| crystal | system | method | remark | result |
|---|---|---|---|---|
| Ir self-diffusion along the coincidence interface of Ir(111) with β-Si3N4(0001) | matched at 25:3 surface cells, rotated by 30°, Si3N4 strained by 3.2% and 3.2% | GGA-PBEsol | the same calculation in r2SCAN missed its lab check; an idealized interface | V_Ir migration barrier along [-101] 2.78 eV; V_Ir migration barrier along [1-21] 2.78 eV; activation energy for Ir self-interstitial migration along [-101] 4.19 eV; activation energy for Ir self-interstitial migration along [1-21] 4.19 eV |
| Ir self-diffusion along the Σ11 (113)[1-10] symmetric tilt grain boundary in fcc Ir | - | r²SCAN | this method missed its lab check | V_Ir migration barrier along [1-10] 1.13 eV; V_Ir migration barrier along [33-2] 2.36 eV; activation energy for Ir self-interstitial migration along [1-10] 0.86 eV; activation energy for Ir self-interstitial migration along [33-2] 1.25 eV |